First-principles data

| Compound | Space group | Theory | Result |
|---|---|---|---|
| orthorhombic Ag3SbTe4 | Pmn21 | r2SCAN+rVV10 | rms displacement along one axis at 298 K (Ag) 0.214 Å; rms displacement along one axis at 298 K (Sb) 0.132 Å; rms displacement along one axis at 298 K (Te) 0.166 Å |
| cubic Sr6Al7O16 (strontium aluminum oxide) | I-43d | DFT-r2SCAN | rms displacement along one axis at 298 K (Sr) 0.085 Å; rms displacement along one axis at 298 K (Al) 0.068 Å; rms displacement along one axis at 298 K (O) 0.088 Å |
| infinite-layer LaNiO2 | - | r2SCAN+U | rms displacement along one axis at 298 K (La) 0.076 Å; rms displacement along one axis at 298 K (Ni) 0.077 Å; rms displacement along one axis at 298 K (O) 0.088 Å |
| Gd3AlCrS7 | P1 | DFT-r2SCAN | rms displacement along one axis at 298 K (Gd) 0.093 Å; rms displacement along one axis at 298 K (Al) 0.089 Å; rms displacement along one axis at 298 K (Cr) 0.092 Å; rms displacement along one axis at 298 K (S) 0.092 Å |
| A15 Nb3Te | - | DFT-r2SCAN | rms displacement along one axis at 298 K (Nb) 0.060 Å; rms displacement along one axis at 298 K (Te) 0.063 Å |
| ErPdSb | F-43m | DFT-r2SCAN | rms displacement along one axis at 298 K (Er) 0.075 Å; rms displacement along one axis at 298 K (Pd) 0.084 Å; rms displacement along one axis at 298 K (Sb) 0.073 Å |
| tetragonal Ca2TeF2 | I4/mmm | DFT-r2SCAN | rms displacement along one axis at 298 K (Ca) 0.096 Å; rms displacement along one axis at 298 K (Te) 0.104 Å; rms displacement along one axis at 298 K (F) 0.099 Å |
| triclinic SrMo2O5(SeO3)2 | P-1 | r2SCAN+rVV10 | rms displacement along one axis at 298 K (Sr) 0.103 Å; rms displacement along one axis at 298 K (Mo) 0.083 Å; rms displacement along one axis at 298 K (Se) 0.088 Å; rms displacement along one axis at 298 K (O) 0.111 Å |
| monoclinic CaSbF5 | P21/c | DFT-r2SCAN | rms displacement along one axis at 298 K (Ca) 0.122 Å; rms displacement along one axis at 298 K (Sb) 0.104 Å; rms displacement along one axis at 298 K (F) 0.146 Å |
| CaCoSi4O10 | Ccce | r2SCAN+U | rms displacement along one axis at 298 K (Ca) 0.095 Å; rms displacement along one axis at 298 K (Co) 0.087 Å; rms displacement along one axis at 298 K (Si) 0.080 Å; rms displacement along one axis at 298 K (O) 0.127 Å |
| monoclinic Sr2PdSn2O8 (strontium palladium tin oxide) | C2/m | DFT-r2SCAN | rms displacement along one axis at 298 K (Sr) 0.082 Å; rms displacement along one axis at 298 K (Pd) 0.061 Å; rms displacement along one axis at 298 K (Sn) 0.067 Å; rms displacement along one axis at 298 K (O) 0.083 Å |
| orthorhombic Ti3B4 (titanium boride) | Immm | DFT-r2SCAN | rms displacement along one axis at 298 K (Ti) 0.048 Å; rms displacement along one axis at 298 K (B) 0.059 Å |
| CdZn3Se4 | Amm2 | r2SCAN+rVV10 | rms displacement along one axis at 298 K (Cd) 0.132 Å; rms displacement along one axis at 298 K (Zn) 0.119 Å; rms displacement along one axis at 298 K (Se) 0.106 Å |
| wurtzite AlP | P63mc | DFT-r2SCAN | rms displacement along one axis at 298 K (Al) 0.084 Å; rms displacement along one axis at 298 K (P) 0.080 Å |
| AuF2 | Immm | r2SCAN+rVV10 | rms displacement along one axis at 298 K (Au) 0.119 Å; rms displacement along one axis at 298 K (F) 0.139 Å |
| monoclinic Na2NiF5 (sodium nickel fluoride) | C2/c | r2SCAN+U | rms displacement along one axis at 298 K (Na) 0.138 Å; rms displacement along one axis at 298 K (Ni) 0.097 Å; rms displacement along one axis at 298 K (F) 0.146 Å |